Sc6AlBi2 [P-62m]
functional: DFT (r2SCAN)
Sc 3d partial density of states at the Fermi level per eV per Sc atom: 0.84
Al 3p partial density of states at the Fermi level per eV per Al atom: 0.13
Bi 6s partial density of states at the Fermi level per eV per Bi atom: 0.002
Bi 6p partial density of states at the Fermi level per eV per Bi atom: 0.054

PdNi₃TiZr₂As₄ [Pm, monoclinic]
functional: DFT (r2SCAN)
Zr 4d partial density of states at the Fermi level per eV per Zr atom: 0.28
Ti 3d partial density of states at the Fermi level per eV per Ti atom: 0.60
Ni 3d partial density of states at the Fermi level per eV per Ni atom: 0.21
Pd 4d partial density of states at the Fermi level per eV per Pd atom: 0.085
As 4s partial density of states at the Fermi level per eV per As atom: 0.007
As 4p partial density of states at the Fermi level per eV per As atom: 0.075